DFT results

[r2SCAN+rVV10] zincblende beryllium telluride: hydrostatic piezoelectric coefficient = 0.0 pC/N, largest piezoelectric shear coefficient = 4.2 pC/N, largest coupling of a shear thickness vibration = 1.3 %
[r2SCAN+rVV10] Ga1 Lu1 O3 (#185): hydrostatic piezoelectric coefficient = 0.2 pC/N, least principal strain coefficient in a field along the polar axis = -0.1 pC/N, largest piezoelectric shear coefficient = 0.6 pC/N, largest coupling of a shear thickness vibration = 0.0 %
[DFT (r2SCAN)] Hg1 Na2 O4 Si1 (#121): hydrostatic piezoelectric coefficient = 0.0 pC/N, largest piezoelectric shear coefficient = 23.3 pC/N, largest coupling of a shear thickness vibration = 17.2 %
[DFT (r2SCAN)] Li11ZrSb5 (Cm): hydrostatic piezoelectric coefficient = 3.8 pC/N, largest piezoelectric shear coefficient = 13.0 pC/N, largest coupling of a shear thickness vibration = 1.6 %
[r2SCAN+rVV10] Ba3 Lu4 O9 (#146): hydrostatic piezoelectric coefficient = 2.0 pC/N, least principal strain coefficient in a field along the polar axis = 0.2 pC/N, largest piezoelectric shear coefficient = 4.6 pC/N, largest coupling of a shear thickness vibration = 0.7 %
[DFT (r2SCAN)] Al1 C1 N1 Si1 (#31): hydrostatic piezoelectric coefficient = 0.193 pC/N, least principal strain coefficient in a field along the polar axis = -1.2 pC/N, largest piezoelectric shear coefficient = 2.9 pC/N, largest coupling of a shear thickness vibration = 1.7 %
[r2SCAN+rVV10] Mg4 S1 Te3 (#25): hydrostatic piezoelectric coefficient = 0.1 pC/N, least principal strain coefficient in a field along the polar axis = -4.0 pC/N, largest piezoelectric shear coefficient = 8.9 pC/N, largest coupling of a shear thickness vibration = 2.5 %
[DFT (r2SCAN)] Al1 In1 S4 Zn1 (#82): hydrostatic piezoelectric coefficient = 0.0 pC/N, largest piezoelectric shear coefficient = 8.6 pC/N, largest coupling of a shear thickness vibration = 2.4 %
[DFT (r2SCAN)] Ba4Lu6O13 (Iba2): hydrostatic piezoelectric coefficient = 3.5 pC/N, least principal strain coefficient in a field along the polar axis = -0.1 pC/N, largest piezoelectric shear coefficient = 3.3 pC/N, largest coupling of a shear thickness vibration = 0.3 %, sensing figure of a clamped film = 2.9 GV/m
[DFT (r2SCAN)] Cd2 S3 Zn1 (#44): hydrostatic piezoelectric coefficient = 0.2 pC/N, least principal strain coefficient in a field along the polar axis = -3.41 pC/N, largest piezoelectric shear coefficient = 8.6 pC/N, largest coupling of a shear thickness vibration = 2.8 %
[r2SCAN+rVV10] Cs2 S2 Te1 (#36): hydrostatic piezoelectric coefficient = 14.9 pC/N, least principal strain coefficient in a field along the polar axis = -3.9 pC/N, largest piezoelectric shear coefficient = 22.6 pC/N, largest coupling of a shear thickness vibration = 6.1 %